First-principles data

Sr3Li2Ge3 [Cmcm]
functional: r2SCAN+rVV10
maximum plasma energy ħω_p: 2.90 eV
ω_p,max/ω_p,mid: 1.2

Li5Si2B12 [P-1]
functional: r²SCAN
calculated band gap: 0.00 eV

Sr2Bi2O7 [Imma]
functional: r²SCAN
B_0: 117 GPa

(001) BiRbSb surface [C2/m]
functional: r²SCAN
ionisation energy: 3.19 eV

(0001) GaNi3Te2 surface [P6_3/mmc], spin polarisation off
functional: r2SCAN+rVV10
WF: 4.42 eV

Li2CuSb [F-43m], temperature: 600, bands: hse06, carriers: holes, doping: 19
functional: perturbation theory (r2SCAN)
ε_∞ used in AMSET: 14.6

CdSr4Si7 [Fmm2]
functional: r2SCAN with the coupling to phonons
Sommerfeld constant from r2SCAN with any spin-orbit coupling correction included: 17.18 mJ/(mol K²)

TaHfLuO3 [P-6]
functional: r²SCAN
B_0: 217 GPa

Be2GeO4 [P21/c]
functional: r²SCAN
absolute ratio of negative- to positive-Grüneisen mode contributions to thermal expansion at 300 K, calculated with r²SCAN: 1 %
r2SCAN full-QHA average linear CTE at 300 K: 4.5 ×10⁻⁶ K⁻¹

SnGa2ZnP4 [I-4]
functional: r2SCANh
formation energy: -0.41 eV/atom

VTi3N3 [Cm]
functional: GGA-PBEsol
shear elastic modulus: 138 GPa
Young modulus: 348 GPa

Ga4Si [I4/m]
functional: G0W0@r2SCAN
excited-electron lifetime at 2 eV from one-shot GW: 13.2 fs
hot-electron inelastic mean free path at 2 eV calculated with G0W0: 19.2 nm
hot-electron inelastic mean free path at 5 eV calculated with G0W0: 3.4 nm
inelastic lifetime τ of 2 eV holes in the G0W0 approximation: 11.1 fs
hot-hole inelastic mean free path λ_h at 2 eV from one-shot GW: 15.0 nm